Simulation summary

Q: What does r²SCAN+rVV10 give for zinc-blende ZnTe (110) covered by cubic PbSe (110)?
A: The work of separation W<sub>sep</sub> is 0.784 J m⁻², the closest atomic contact across the interface is 2.46 Å and the interface dipole potential is -0.588 eV.

Q: What does r²SCAN+rVV10 give for P-6m2 MoP(0001) on P63/mmc CuAlO2(10-10) (remark: this method failed a lab check: work of separation)?
A: The work of separation W<sub>sep</sub> is 2.13 J m⁻².

Task: estimate the r²SCAN+rVV10 result for P-6m2 WC(10-10) on I4/mmm WSi2(001).
Answer: work of separation W<sub>sep</sub> 3.63 J m⁻², closest atomic contact across the interface 1.83 Å and CPD 0.836 eV

Task: estimate the r²SCAN+rVV10 result for cubic TaN (100) covered by cubic LaMg<sub>2</sub> (100).
Answer: work of separation W<sub>sep</sub> 2.06 J m⁻², closest atomic contact across the interface 2.13 Å and CPD 0.486 eV

Q: What does r²SCAN+rVV10 give for cubic Rb<sub>2</sub>SnCl<sub>6</sub> (110) covered by monoclinic HfSe<sub>3</sub> (10-1)?
A: The work of separation W<sub>sep</sub> is 0.229 J m⁻², the closest atomic contact across the interface is 3.07 Å and the interface dipole potential is 0.415 eV.

Task: estimate the r²SCAN+rVV10 result for cubic CaF<sub>2</sub> (110) covered by cubic PbSe (110).
Answer: work of separation W<sub>sep</sub> 0.350 J m⁻², closest atomic contact across the interface 2.40 Å and interface dipole potential 1.01 eV

Task: estimate the r²SCAN+rVV10 result for rhombohedral NiS (11-20) covered by cubic NbO (100).
Answer: work of separation W<sub>sep</sub> 3.13 J m⁻², closest atomic contact across the interface 2.37 Å and CPD -2.66 eV

Task: estimate the r²SCAN+rVV10 result for orthorhombic P (010) covered by hexagonal WS<sub>2</sub> (0001).
Answer: work of separation W<sub>sep</sub> 0.343 J m⁻², closest atomic contact across the interface 3.39 Å and interface dipole potential -0.0354 eV

Task: estimate the r²SCAN+rVV10 result for tetragonal NaMgAs (001) covered by trigonal Ge<sub>2</sub>Sb<sub>2</sub>Te<sub>5</sub> (0001).
Answer: work of separation W<sub>sep</sub> 0.324 J m⁻², closest atomic contact across the interface 3.12 Å and interface dipole potential 1.24 eV

Q: What does r²SCAN+rVV10 give for spinel ZnRh<sub>2</sub>O<sub>4</sub> (110) covered by delafossite PtCoO<sub>2</sub> (01-12) (remark: this method failed a lab check: work of separation)?
A: The work of separation W<sub>sep</sub> is 1.87 J m⁻².

Q: What does r²SCAN+rVV10 give for a film of AgMg (110) on ZrN (001)?
A: The work of separation W<sub>sep</sub> is 1.59 J m⁻², the adhesion work (no more than twice the surface energy of the metal) is 1.59 J m⁻², the θ<sub>c</sub> is 62.9 degrees and the equilibrium interfacial distance d<sub>0</sub> is 2.69 Å.

Q: What does r²SCAN+rVV10 give for orthorhombic TiGe<sub>2</sub> (010) covered by trigonal Sb<sub>2</sub>Te (0001)?
A: The work of separation W<sub>sep</sub> is 0.778 J m⁻², the closest atomic contact across the interface is 2.78 Å and the CPD is -0.146 eV.

Task: estimate the r²SCAN+rVV10 result for orthorhombic Ca<sub>2</sub>Ge (011) covered by B2 ErMg (110) (remark: this method failed a lab check: work of separation).
Answer: work of separation W<sub>sep</sub> 1.41 J m⁻²

Task: estimate the r²SCAN+rVV10 result for cubic AlSb (110) covered by CsCl-type PrCd (110) (remark: this method failed a lab check: work of separation).
Answer: work of separation W<sub>sep</sub> 1.54 J m⁻²

Task: estimate the r²SCAN+rVV10 result for R-3m RbLuSe2(11-20) on P63/mmc Mg3BN3(10-10), fit 2.
Answer: work of separation W<sub>sep</sub> 0.839 J m⁻², closest atomic contact across the interface 2.25 Å and interface dipole potential 0.348 eV

Q: What does r²SCAN+rVV10 give for P-3m1 BaMg2P2(10-11) on P-3m1 BaMg2As2(10-11)?
A: The work of separation W<sub>sep</sub> is 1.23 J m⁻², the closest atomic contact across the interface is 2.61 Å and the interface dipole potential is -0.151 eV.